[PBE] MgCoO₂ in P3m1 (remark: not the ground state): min. optical phonon freq. at Γ (imag. as negative) = 122.4 cm⁻¹
[PBEsol] CdSiAs₂ (cadmium silicon arsenide) in I4̄2d, on the lattice of ZnSiAs2: CBM effective mass = 0.31 m0
[HSE06@PBE] ordered In₀.₇₅Ga₀.₂₅Se, isolated sheet (remark: doubtful): ionization potential (IP) = 6.40 eV
[MACE-MPA-0 (machine-learned potential)] AlBAs₂ in I2₁2₁2₁, -2% uniaxial strain along [001]: volume = 18.3 Å3/atom
[r2SCAN] TaVO5 in Pnma, -3.6% biaxial strain in the (001) plane, other dimensions held: elastic strain energy = 38.31 meV atom⁻¹, average in-plane normal stress (+ tensile, − compressive) = -9.974 GPa
[PBE] B₃Al₅N₈ in Cm (remark: doubtful: it includes the strain energy of another functional's geometry): ΔEf = -1.22 eV/atom
[r2SCAN] AuAg₃In in R3m: volume = 18.6 Å3/atom
[SevenNet-0 (machine-learned potential)] NbSSe, isolated sheet, -3% biaxial strain in its plane: elastic strain energy = 19.25 meV atom⁻¹, average in-plane stress σ2D (+ tensile, − compressive) = -3.074 N/m
[revPBE] Ti4NiP in P4/mcc: electronic density of states near the Fermi level (within about 0.4 eV) = 1.019 states/eV per atom
[PBEsol] TaNbVN₃ in P6̄, +2% biaxial strain in the (11-20) plane: strain component in the direction normal to (112̄0) = -1.391 %
[PBE] PbSnO₂, isolated sheet, +0.5% uniaxial strain in its plane, at right angles to a shortest lattice vector: lateral strain ε_lat (in-plane) = -0.386 %
[PBEsol] CsBiO₃ in Pm3̄m, -0.8% uniaxial strain along [001]: theoretical density = 7.957 g/cc, mean NN distance = 2.342 Å, minimum distance from Bi to its nearest neighbors = 2.153 Å, longest center-to-vertex distance in the Bi coordination polyhedron = 2.173 Å, average lateral strain = 0.123 %